Relaxed structures from a DFT study of La on Hf's site next to Ta on Hf's site in HfO2 (Pca21)

They can include metastable forms, forms that only their symmetry keeps from distorting, and reference structures, such as a clean host or a free molecule. Many lattices were held, and may come from another functional. Learned potentials proposed many of the starting structures, and made any amorphous part.

A supercell with the defect (46 Hf, 1 La, 96 O and 1 Ta atoms, charge -1, net moment 1 μB), relaxed in HSE06:
144
Lattice="-5.2461 -10.0602 5.0588 -5.2461 5.0301 -10.1176 5.2461 -5.0301 -10.1176" pbc="T T T"
Hf -0.171 -1.209 -17.657
O -1.395 -4.831 -16.447
O -1.407 0.194 -16.389
O -0.713 -2.176 -15.861
Hf -2.425 -6.178 -15.177
Hf 0.185 -3.867 -15.172
Hf -2.454 -1.172 -15.15
O -3.855 -5.235 -13.918
O -1.215 -4.826 -13.905
O -3.839 -0.181 -13.903
O -1.219 0.194 -13.888
O -1.912 -7.206 -13.369
O -4.542 -2.868 -13.355
O 0.69 -2.864 -13.365
O -1.93 -2.161 -13.341
O -4.48 -7.824 -12.965
Hf -2.769 -8.888 -12.565
Ta -5.438 -6.176 -12.608
Hf -0.18 -6.204 -12.641
Hf -2.801 -3.864 -12.644
Hf 2.435 -3.852 -12.642
Hf -0.175 -1.169 -12.64
Hf -2.797 1.182 -12.621
O -1.383 -9.884 -11.377
O -4.033 -5.237 -11.403
O 1.165 -5.211 -11.375
O 3.716 -4.963 -11.43
O -1.425 -4.845 -11.38
O -4.029 -0.204 -11.379
O -1.406 0.19 -11.372
O -4.038 -10.258 -11.328
O -5.947 -2.186 -10.852
O -5.976 -7.189 -10.837
O -0.707 -7.203 -10.836
O -3.325 -2.881 -10.825
O 1.904 -2.851 -10.839
O -0.709 -2.167 -10.83
O -3.313 2.138 -10.791
O -3.257 -7.954 -10.66
Hf -2.47 -11.235 -10.118
Hf -5.083 -8.875 -10.104
Hf 0.18 -8.891 -10.13
Hf -2.444 -6.203 -10.09
Hf 2.765 -6.243 -10.085
Hf -5.071 -3.86 -10.11
Hf 0.167 -3.854 -10.112
Hf -2.448 -1.178 -10.113
Hf -5.07 1.166 -10.102
O -1.245 -9.841 -8.875
O -3.846 -5.218 -8.861
O -6.466 -4.844 -8.863
O -6.451 0.159 -8.858
O -1.215 0.181 -8.855
O -3.858 -10.26 -8.827
O 1.363 -5.233 -8.848
O -1.224 -4.833 -8.849
O -3.833 -0.206 -8.849
O 3.902 -4.985 -8.727
O -1.936 -12.243 -8.38
O -4.576 -7.884 -8.272
O 0.694 -7.889 -8.311
O 3.338 -7.286 -8.302
O -7.176 -7.192 -8.3
O -1.925 -7.158 -8.255
O -4.533 -2.867 -8.308
O 0.725 -2.854 -8.304
O -7.133 -2.184 -8.335
O -1.91 -2.173 -8.305
O -4.544 2.144 -8.287
Hf -0.199 -11.189 -7.653
Hf -2.821 -8.858 -7.599
Hf 2.438 -8.91 -7.578
Hf -5.431 -6.187 -7.571
Hf -0.171 -6.198 -7.571
Hf -8.044 -3.858 -7.585
Hf -2.792 -3.859 -7.583
Hf 2.446 -3.881 -7.577
Hf -5.406 -1.181 -7.583
Hf -0.168 -1.171 -7.585
Hf -2.791 1.168 -7.589
O -9.179 -5.308 -6.368
O -4.036 -10.233 -6.314
O 1.194 -10.232 -6.343
O -1.422 -9.724 -6.327
O -4.019 -5.212 -6.332
O 1.223 -5.213 -6.314
O -6.619 -4.806 -6.321
O -1.396 -4.822 -6.322
O -4.014 -0.191 -6.323
O -1.401 0.19 -6.325
O -0.865 -12.044 -5.984
O -8.456 -2.769 -5.869
O -3.348 -7.869 -5.768
O 1.915 -7.892 -5.765
O -5.967 -7.184 -5.773
O -3.31 -2.864 -5.776
O 1.915 -2.853 -5.777
O -0.695 -2.163 -5.778
O -5.889 -2.129 -5.751
O -3.34 2.169 -5.791
O -0.68 -7.156 -5.735
Hf -2.466 -11.177 -5.082
Hf -5.087 -8.867 -5.052
Hf 0.161 -8.889 -5.062
Hf -2.442 -6.197 -5.06
Hf -5.068 -3.848 -5.053
La 0.062 -13.77 -4.964
Hf -7.714 -6.175 -5.045
Hf 0.175 -3.846 -5.044
Hf -2.437 -1.176 -5.049
O -3.851 -10.238 -3.782
O -1.239 -9.86 -3.769
O -3.83 -5.214 -3.806
O -6.444 -4.845 -3.795
O -1.209 -4.843 -3.795
O -3.837 -0.192 -3.791
O -1.212 0.188 -3.794
O -9.026 -5.261 -3.673
O -1.844 -12.311 -3.35
O -1.905 -2.194 -3.27
O -4.539 -7.886 -3.249
O -7.146 -7.221 -3.241
O -1.924 -7.19 -3.242
O -4.535 -2.861 -3.235
O 0.707 -2.86 -3.231
Hf -2.81 -8.876 -2.524
Hf -5.421 -6.206 -2.532
Hf -0.171 -6.207 -2.531
Hf -2.79 -3.866 -2.537
Hf -0.173 -1.169 -2.498
O -4.03 -10.245 -1.27
O -1.407 -9.886 -1.281
O -4.023 -5.23 -1.28
O -1.401 -4.848 -1.269
O -3.324 -7.896 -0.715
O -5.951 -7.196 -0.722
O -3.334 -2.879 -0.731
O -0.7 -2.186 -0.697
Hf -2.465 -11.231 0.015
Hf -5.08 -8.883 0.009
Hf -2.434 -6.211 0
O -3.854 -10.234 1.244
O -3.832 -5.207 1.234
O -4.544 -7.872 1.806
